Calculated properties

- TiSi (Cmmm): DFT-LDA near-Fermi-level density of states (DOS, window half-width ≈ 0.2 eV) 0.601 states/eV per atom
- bismuth selenide Bi₂Se₃ (Pnma), (100) surface plane, 5.8 Å thick film: PET-OMat-S (machine-learned potential) surface formation energy 0.04 J m-2
- gallium aluminum phosphide Ga₄AlP₅ (R3m), (11-20) surface plane, 3.9 Å thick film: r²SCAN surface formation energy 0.73 J m-2
- AgAl intermetallic (R-3m): GGA-PBE near-Fermi-level density of states (DOS, window half-width ≈ 0.4 eV) 0.338 states/eV per atom